First-principles data

When the MoO(OH) + H → MoO + H2O reaction with all species adsorbed on Mo(111) is calculated with rev-vdW-DF2 (remark: this method puts whole depositions too far uphill), the reaction energy for separately adsorbed reactants and products is 1.44 eV.
When the reaction TiI2* + H* → TiI* + HI* on Al-terminated γ-TiAl(110) is calculated with rev-vdW-DF2 (remark: this method puts whole depositions too far uphill), the reaction energy for separately adsorbed reactants and products is 2.36 eV.
We ran RPBE//rev-vdW-DF2 on CH3C(ads) → CH3(ads) + C(ads) on mixed-terminated (Al/Ir) IrAl(110) (remark: not checked against measurements) and found that its reaction energy for separately adsorbed reactants and products is 1.45 eV.
We ran r2SCAN+rVV10//rev-vdW-DF2 on *OC(O)CFO → *OC(O)CO + *F over Cu(111) (remark: not checked against measurements) and found that its reaction energy for separately adsorbed reactants and products is 0.22 eV.